1. Ti2W (space group #139), ε_biax = +3% in the (001) plane: vdW-DF2 frequency of the lowest Γ-point optical mode (negative values denote imaginary frequencies) 152.7 cm^-1
2. Mo2Ru3 (space group #139), in the V2Ru3 lattice: GGA-PBEsol DOS near EF (about ±0.2 eV) 1.204 states/eV per atom, polarization-averaged intraband plasma energy 4.755 eV, intraband plasma frequency ωp (E ∥ ab) 5.304 eV, c-axis Drude plasma frequency 3.401 eV, direction-averaged resistivity scaling figure of merit (ρ0λ) 7.758 10⁻¹⁶ Ω m², ρλ perpendicular to the c-axis 6.304 10⁻¹⁶ Ω m²
3. CaLuZn (space group #107): HSE Debye temperature derived from elastic moduli 249.0 K
4. SrCaTiPtO6 (space group #82): GW (G0W0@PBEsol) calculated VBM–CBM gap 2.53 eV
5. Sr3PbS4 (space group Pmmm), on the lattice of Sr3PbSe4: GGA-PBEsol (remark: without LO-TO splitting) highest optical phonon frequency at Γ 209 cm^-1
6. ordered Ba0.75Ca0.25 (space group #221): r²SCAN volume 60.8 A^3/atom
7. NaScS2 (space group #164): GGA-PBEsol frequency of the lowest Γ-point optical mode (negative values denote imaginary frequencies) 118.2 cm^-1, average ε∞ 6.283, direction-averaged lattice contribution to the thermal conductivity at room temperature 6.144 W/mK, 300 K lattice thermal conductivity (LTC) transverse to the c axis 7.807 W/mK, c-axis phonon thermal conductivity κph at room temperature 2.820 W/mK, mean phonon thermal conductivity κph at room temperature, excluding phonon-isotope scattering 6.166 W/mK
8. LiYAuIn (space group #216), in the LiYAuAl lattice: MS2 calculated VBM–CBM gap 0.19 eV
9. ordered Mg2Si0.5Ge0.5 (space group #166): PET-OMAD-S (machine-learned potential) bulk elastic modulus 51 GPa
10. Ca3CdO4 (space group #47), ε_biax = -1% in the (001) plane: GGA-PBEsol elastic strain energy 2.053 meV/atom, mean biaxial stress (tension positive) -2.494 GPa
11. Mg2Sc6Fe3Co (space group #107): GGA-PBEsol enthalpy of formation -0.16 eV atom⁻¹
12. MnRhPtGa (space group #216): AM05 net magnetic moment μ 1.13 μB/atom
13. LuAsS2 (space group Cm): PET-MAD-S 1.6+D3(BJ) (machine-learned potential) bulk elastic modulus 37 GPa
14. ordered W0.625Mo0.375 (space group #6): MACE-MPA-0 (machine-learned potential) volume 16.1 A^3/atom
15. V2B (space group #140): PET-OMat-S (machine-learned potential) bulk elastic modulus 224 GPa
16. CsRbKBi (space group #216): r2SCAN+D3(BJ) calculated Eg^dir 1.084 eV